Computed values

Task: estimate the r2SCAN+U result for TiCu7Y24O48 (P1).
Answer: volume 12.9 Å³ per atom

Task: estimate the r2SCAN result for antiperovskite AlCe3N (Pm-3m).
Answer: volume 24.0 Å³ per atom

Task: estimate the BEEF-vdW result for Hf4Co2Cd5 (P2/m).
Answer: volume 20.2 Å³ per atom

Q: What does r2SCAN give for ZnSrBaTeO6 (F-43m)?
A: The volume is 13.0 Å³ per atom.

Task: estimate the r2SCAN result for Zr2Hf2N3 (C2/m).
Answer: volume 13.5 Å³ per atom

Task: estimate the HSEsol result for Sn7Mg8BAs16 (I-4).
Answer: volume 25.8 Å³ per atom

Task: estimate the HSEsol result for Ag2BeSiTe4 (I-4).
Answer: volume 27.1 Å³ per atom

Q: What does r2SCAN give for BiSn8Be7As16 (I-4)?
A: The volume is 23.5 Å³ per atom.